{"compound": "CsCl-type MgO", "system": "(100) surface", "method": "r²SCAN", "surface energy [J/m2]": 0.7, "expt.": "MgO (phase not stated): surface energy = 1.2 J/m² ((100) face, 77 K, effective fracture surface energy, in liquid N2, cleavage)"}
{"compound": "trigonal BiGaTeO6", "space_group": "P312", "system": "(2-1-12) surface", "method": "r2SCAN+rVV10", "surface energy [J/m2]": 1.2}
{"compound": "KYTe2", "space_group": "R-3m", "system": "(10-11) surface", "method": "r²SCAN", "surface energy [J/m2]": 0.4}
{"compound": "orthorhombic Zr3Fe4Si4", "space_group": "Immm", "system": "(011) surface", "method": "r²SCAN", "surface energy [J/m2]": 2.0}
{"compound": "trigonal Ca7FeRu16O48", "space_group": "P-31m", "system": "(10-11) surface", "method": "r²SCAN", "surface energy [J/m2]": 0.9}
{"compound": "orthorhombic TaBe", "space_group": "Cmcm", "system": "(021) surface", "method": "r²SCAN", "surface energy [J/m2]": 3.1}
{"compound": "orthorhombic Lu2PdO4", "space_group": "Cmce", "system": "(111) surface", "method": "r²SCAN", "surface energy [J/m2]": 1.5}
{"compound": "cubic MgZnSn", "space_group": "F-43m", "system": "(311) surface", "method": "r²SCAN", "surface energy [J/m2]": 0.8}
{"compound": "cubic NaCu6O8", "space_group": "Fm-3m", "system": "(111) surface", "method": "r²SCAN", "surface energy [J/m2]": 0.7}
{"compound": "trigonal Mg5NbRh6", "space_group": "P-3m1", "system": "(01-14) surface", "method": "r²SCAN", "surface energy [J/m2]": 1.9}
{"compound": "rhombohedral Sr9Ca17BeO27", "space_group": "R3m", "system": "(10-14) surface", "method": "r²SCAN", "surface energy [J/m2]": 1.2}
{"compound": "tetragonal ZrNbPd6", "space_group": "P4/mmm", "system": "(113) surface", "method": "r²SCAN", "surface energy [J/m2]": 1.6}